Formula; Symmetry; Method; Result; measured
rhombohedral ScYAlInO6; R3, no. 146; SevenNet-0 (machine-learned potential); "elastic constant C44 40.12 GPa; Poisson's ratio (Hill average) 0.296; longitudinal speed of sound in a polycrystal 6.696 km/s; transverse speed of sound in a polycrystal 3.603 km/s; elastic Debye temperature 506.8 K"; -
cubic elemental silver; Fm-3m, no. 225; GGA-PBE; "elastic constant C44 41.60 GPa; Poisson's ratio (Hill average) 0.362; longitudinal speed of sound in a polycrystal 3.563 km/s; transverse speed of sound in a polycrystal 1.655 km/s; elastic Debye temperature 212.5 K"; C44 = 46.1 GPa (fcc, 298 K), Poisson's ratio = 0.367 (isotropic), longitudinal speed of sound = 3.6 km/s (isotropic), transverse speed of sound = 1610 m/s, or 1.61 km/s (298 K), Debye temperature = 220 K (approximate, rounded value)
delafossite copper indium oxide; -; PET-OMat-S (machine-learned potential); elastic constant C44 25.08 GPa; -
BiSbSTe2; R3m; PET-OMat-S+D3(BJ) (machine-learned potential); "elastic constant C44 20.86 GPa; Poisson's ratio (Hill average) 0.312"; -